Calculated properties

C10H16O2 (Cc) by r2SCAN+rVV10 → C11 30.0 GPa, C12 7.3 GPa, C13 8.9 GPa, C22 25.4 GPa, C23 11.3 GPa, C33 19.7 GPa